PbPSe3 in P2_1/c, S dopant on a Se site (S_Se) (site 1 of 3), 1-in-24 replacement | GGA-PBEsol | substitutional energy: -0.19 eV
SnGeSi4 in Cm, P dopant on a Si site (P_Si) (site 3 of 8), 1-in-24 replacement | PET-OMat-S (machine-learned potential) | substitutional energy: -0.09 eV
BaPtSb in P-6m2, Bi dopant on a Sb site (Bi_Sb), 1-in-8 replacement | revPBE (remark: doubtful: it includes the strain energy of another functional's geometry) | substitutional energy: 0.59 eV
InGaSeTe in P3m1, Si dopant on a Ga site (Si_Ga) (next to 1 In and 3 Te), 1-in-8 replacement | revPBE+D3 (remark: doubtful: it includes the strain energy of another functional's geometry) | substitutional energy: 1.50 eV
beta-MoSi2 in P6_222, Sn dopant on a Mo site (Sn_Mo), 1-in-9 replacement | GGA-PBE (remark: doubtful: it includes the strain energy of another functional's geometry) | substitutional energy: 6.51 eV
willemite-II Si3N4 in I-43d, Ga dopant on a Si site (Ga_Si), 1-in-12 replacement | GGA-PBE | substitutional energy: 2.98 eV
W2Se3Te in P3m1, Bi substituting for W (next to 6 Se), 1 in 8 | DFT-LDA (remark: doubtful: it includes the strain energy of another functional's geometry) | substitutional energy: 4.42 eV
RuCo5Al6 in P4/mmm, Ir dopant on a Co site (Ir_Co) (site 1 of 3), 1-in-10 replacement | LAK (remark: doubtful: it includes the strain energy of another functional's geometry) | substitutional energy: -1.47 eV
HfZrTaSe6, Bi dopant on a Se site (Bi_Se) (next to 2 Ta and 1 Zr) in a sheet, 1-in-18 replacement | GGA-PBE (remark: doubtful: it includes the strain energy of another functional's geometry) | substitutional energy: 2.04 eV
rhombohedral LaCoO3, Fe dopant on a Co site (Fe_Co), 1-in-8 replacement | GGA-PBEsol | substitutional energy: -1.05 eV
MgZnO2 in R-3m, Al dopant on a Zn site (Al_Zn), 1-in-7 replacement | GGA-PBEsol | substitutional energy: -1.37 eV
Mo4S5Te3 in P3m1, Ta substituting for Mo (site 4 of 4), 1 in 16 | r²SCAN+D3(BJ) | substitutional energy: -0.01 eV